With GW (G0W0@PBE), we obtain for Al3 As2 Sb1 (P3m1, trigonal) (uniaxial [0001] strain of +0.75%) a theoretical direct band gap of 1.267 eV. With WC, we obtain for La2CuVO6 (P4/mmm) an average DOS within approximately ±0.2 eV of the Fermi level of 0.362 states/eV per atom, a spin polarization near EF of 54.09 % and a largest single-site spin moment (m_max) of 0.606 Bohr magnetons. Calculations on ordered Na0.5Li0.5CuSe (P4mm, tetragonal) (uniaxial [001] strain of -1.5%) with GGA-PBEsol yield a lattice parameter a of 3.928 Å, a unit-cell edge length c of 6.677 Å, a ρ of 5.076 g cm⁻³, a ⟨dNN⟩ of 2.603 Å, a shortest Li nearest-neighbour distance of 2.816 Å and a longest Li bond length in the first coordination shell of 3.104 Å. Calculations on Al2 Ga1 N3 (P6_3mc, hexagonal) with PBE+D4 yield a CBM effective mass of 0.25 mₑ.